Computed values

With harmonic transition-state theory on optB88-vdW//rev-vdW-DF2, we obtain for the reaction Ru(cymene)(tmm)* + O* → Ru(cyclo[C(CH(CH3)2)CHCHC(CH2)CHCH])(tmm)* + OH* on Ru(0001) precovered with 7.5 O per nm² (1.59 nm² cell, cymene: p-cymene, tmm: trimethylenemethane) (remark: the same calculation in rev-vdW-DF2 missed its lab check on clean surfaces' barriers; may be too fast, as any rise to the separated fragments isn't counted) a log10 of the forward rate constant in s⁻¹ (200 °C, per site at unit coverages) of -3.7, a log10 of the forward rate constant in s⁻¹ (300 °C, per site at unit coverages) of -1.0 and a log10 of the forward rate constant in s⁻¹ (400 °C, per site at unit coverages) of 0.9.

With harmonic transition-state theory on rev-vdW-DF2, we obtain for the reaction CCCH2O* → CCCHO* + H* on Ir(100) (remark: this method missed its lab check on barriers) a log10 of the forward rate constant in s⁻¹ (200 °C) of 4.6, a log10 of the forward rate constant in s⁻¹ (300 °C) of 6.1, a log10 of the forward rate constant in s⁻¹ (400 °C) of 7.1 and a log10 of the backward rate constant in s⁻¹ (300 °C, per site at unit coverages) of 1.7.

Calculations on the reaction MoH2Cp2* → MoH2(cyclo[CCHCHCHCH])(Cp)* + H* on Mo(110) precovered with 1.7 (Cp) per nm² (1.75 nm² cell) with harmonic transition-state theory on rev-vdW-DF2 (remark: this method missed its lab check on clean surfaces' barriers; an adsorbate's ring lies on the surface, and has nearly left its metal; may be too fast, as any rise to the separated fragments isn't counted) yield a log10 of the forward rate constant in s⁻¹ (200 °C) of 4.2, a log10 of the forward rate constant in s⁻¹ (300 °C) of 5.8 and a log10 of the forward rate constant in s⁻¹ (400 °C) of 6.9.

Calculations on the reaction Rh(MeCp)(chd)* → Rh(MeCp)* + chd* on Rh(211) (chd: 1,3-cyclohexadiene) with harmonic transition-state theory on rev-vdW-DF2 (remark: this method missed its lab check on barriers; an adsorbate's ring lies on the surface, and has nearly left its metal; DFT didn't follow the whole path) yield a log10 of the forward rate constant in s⁻¹ (200 °C) of 12.0, a log10 of the forward rate constant in s⁻¹ (300 °C) of 12.1, a log10 of the forward rate constant in s⁻¹ (400 °C) of 12.2 and a log10 of the backward rate constant in s⁻¹ (300 °C, per site at unit coverages) of -6.7.